compound; space group; case; functional; remark; d(Co–Co) (most elongated Co–Co bond, tensile strain ε = 12.5%) [angstrom]; d(Co–Co) (most elongated Co–Co bond, tensile strain ε = 15%) [angstrom]; d(Co–Co) (most elongated Co–Co bond, tensile strain ε = 17.5%) [angstrom]; d(Co–Co) (most elongated Co–Co bond, tensile strain ε = 20%) [angstrom]; d(Co–Co) (most elongated Co–Co bond, tensile strain ε = 22.5%) [angstrom]; d(Co–Co) (most elongated Co–Co bond, tensile strain ε = 25%) [angstrom]
cobalt; No. 194; pulled along [0001] under a steady isostatic pressure of 8 GPa, otherwise free to deform, stress and strain zeroed after pressurization; DFT-PBEsol; past the first instability in PBEsol; 2.603; 2.643; 2.683; 2.724; 2.765; 2.806